ZnNiFe2N in P4/mmm, #123, Mn atom occupying a Ni lattice site (Mn_Ni), with 16.7% manganese
functional: DFT-r2SCAN
average DOS within approximately ±0.4 eV of the Fermi level: 0.492 states/eV per atom
spin polarisation in the vicinity of the Fermi level: -58.57 %
net spin magnetization integrated over the cell: 33.57 μB
maximum local spin moment: 3.210 μB

Al4Au2PtAg in P21, #4
functional: MS1
average DOS within approximately ±0.4 eV of the Fermi level: 0.175 states/eV per atom

Ni2PdPtFe6 in P4mm, #99, Cr atom occupying a Fe lattice site (Cr_Fe) (site 3 of 6), with 8.33% chromium
functional: DFT-PBEsol
remark: doubtful
average DOS within approximately ±0.4 eV of the Fermi level: 1.012 states/eV per atom
spin polarisation in the vicinity of the Fermi level: -38.92 %
net spin magnetization integrated over the cell: 29.2 μB
maximum local spin moment: 2.804 μB

LaCu6Si2 in P4/mmm
functional: OFR2
average DOS within approximately ±0.4 eV of the Fermi level: 0.366 states/eV per atom

VHf3Te8 in R-3m, #166
functional: rev-vdW-DF2
remark: doubtful
average DOS within approximately ±0.4 eV of the Fermi level: 0.574 states/eV per atom
maximum local spin moment: 0.000 μB
spin polarisation in the vicinity of the Fermi level: 39.47 %

Co2Te2ClBr in Pmm2, #25, neutral Te-on-Co antisite defect (Te_Co) (next to 2 Br and 4 Te), supercell size: 24 atoms
functional: DFT-HSE06
remark: doubtful
average DOS within approximately ±0.4 eV of the Fermi level: 0.184 states/eV per atom
net spin magnetization integrated over the cell: 1.991 μB

SnZnCu14 in Amm2, #38, neutral Cu monovacancy (V_Cu) (site 5 of 7), supercell size: 48 atoms
functional: DFT (LDA)
average DOS within approximately ±0.4 eV of the Fermi level: 0.289 states/eV per atom

BaLaPd2As2 in P-3m1, neutral Ba vacancy, 24-atom cell
functional: DFT-HSE06
average DOS within approximately ±0.4 eV of the Fermi level: 0.370 states/eV per atom